First-principles data

Within r²SCAN, Ba₂GeN₂ (Cmce, orthorhombic) is found to have an elastic stiffness C11 of 76.3 GPa, an elastic stiffness C12 of 39.7 GPa, an elastic stiffness C13 of 23.4 GPa, an elastic stiffness C22 of 97.7 GPa, an elastic stiffness C23 of 37.1 GPa and an elastic stiffness C33 of 88.0 GPa.